First-principles data

With DFT-r2SCAN, we obtain for a neutral V_N center in monoclinic YZr4N5 (space group C2/m) (at the N-rich extreme) a defect formation energy of 3.67 eV.